formula  symmetry  system  theory  average outward displacement of the defect's nearest neighbors [Å]  displacement d$_{max}$ of the most displaced host atom [Å]
NaMnAs  P4/nmm  neutral As-on-Mn antisite, 24-atom cell  DFT (PBE)  0.234  0.234